MgZn2SbAs in C2/m was studied in PBEsol (remark: doubtful: the cell and its end members may not have kept one structure), where its energy of mixing from MgZn2As2 and MgZn2Sb2 in the P-3m1 structure equals 24.98 meV/atom.

Zn$_{4}$Mg$_{2}$SbAs$_{3}$ in Cm, No. 8 was studied in LDA (remark: doubtful: it includes the strain energy of another functional's geometry), where its energy of mixing from MgZn2As2 and MgZn2Sb2 in the P-3m1 structure equals 17.62 meV/atom.